ZB gallium arsenide, Zn on the Ga site (Zn_Ga), charge -1; PBEsol; radial distance R of the 4 nearest As atoms from Zn 2.43 Å; Zn–As bond-stretching stiffness for each of the 4 As atoms closest to Zn 5.0 eV/Å²